Computed values

With PBE+D3(BJ), we obtain for substitutional Zn on the Ga site (next to 1 Ga and 3 S) in GaInSSe [P3m1] (1/8 substitution) a calculated max. energy gap near E_F of 0.536 eV and a calculated E_LUMO − E_HOMO of 0.000 eV.